## otherwise H-saturated 4H-SiC(11-20), reaction SiF4(g) → SiF3* + F* (dissociative adsorption; SiF3 goes to the C atom and F to the Si atom) at two bonded surface atoms (bare Si and bare C), 1.07 nm² surface cell
r2SCAN+rVV10 results
length of the newly formed Si-C bond in the product: 1.87 angstrom
length of the newly formed F-Si bond in the product: 1.61 angstrom